Crystal, Symmetry, System, measured, Theory, Remark, Result
Li₃TaNb₂Co₃Al₃, No. 1, -, -, DFT (r2SCAN), -, formation energy -0.15 eV atom⁻¹
AgCuAu₃Sn₃, No. 156, biaxially strained by -3% in the (101̄0) plane, -, DFT (r2SCAN), doubtful, E_strain 9.090 meV/atom
V2CrMn3, R-3m, -, -, hybrid DFT (HSE06), -, average volume per atom 11.5 Å3/atom
β-Nb2C, P-31m, "-3% uniaxial strain along [11-20], other dimensions held", -, DFT (PBEsol), -, "near-Fermi-level density of states (DOS, window half-width ≈ 0.2 eV) 0.437 states/eV per atom; E_strain 17.79 meV/atom; stress along the uniaxial loading direction (positive for tension) -13.70 GPa"
Au₂InSn, No. 59, Pmmn before relaxation, -, optB88-vdW, doubtful: it includes the strain energy of another functional's geometry, formation energy -0.11 eV atom⁻¹
TaCu2Al, P4/mmm, -, -, DFT (r2SCAN), -, average Fermi velocity 6.486 10⁵ m/s
CoPt₇, No. 139, biaxially strained by +1.6% in the (001) plane, -, r2SCAN+SOC, -, "near-Fermi-level density of states (DOS, window half-width ≈ 0.2 eV) 1.031 states/eV per atom; largest local magnetic moment (spin contribution) 2.267 Bohr magnetons; largest orbital moment magnitude on any atom 0.050 Bohr magnetons"
IrNO₂F₆, No. 65, -, -, MS1, doubtful: it includes the strain energy of another functional's geometry, formation energy -0.93 eV atom⁻¹
AuAg₄, No. 87, -, -, hybrid DFT (HSE06), -, calculated band gap 0.00 eV
Sc2O3, P63/mmc, -, "Sc2O3 (cubic, Ia-3): shear modulus 90 GPa (293 K), Young's modulus 220 GPa (293 K)", MACE-MPA-0+D3(BJ) (machine-learned potential), -, Hill shear modulus 70.63 GPa; Young's modulus (Voigt–Reuss–Hill average) 185.8 GPa; elastic stiffness c11 272.6 GPa; elastic stiffness c12 164.9 GPa; elastic stiffness c13 101.5 GPa; elastic stiffness c33 241.9 GPa
ZrCuAl, Imma, -, -, DFT (r2SCAN), -, a 5.114 Å; b lattice parameter 5.244 Å; c-axis length 7.238 Å; calculated density 6.220 g/cm^3; mean distance to the closest neighbouring atom 2.711 Å; smallest first-neighbour distance of copper 2.557 Å
NbAu₂, No. 191, -, -, DFT (r2SCAN), -, "near-Fermi-level density of states (DOS, window half-width ≈ 0.2 eV) 0.304 states/eV per atom; average Fermi velocity 6.242 10⁵ m/s; Hill shear modulus 69.96 GPa; Young's modulus (Voigt–Reuss–Hill average) 187.5 GPa; elastic stiffness c11 318.2 GPa; elastic stiffness c12 167.1 GPa"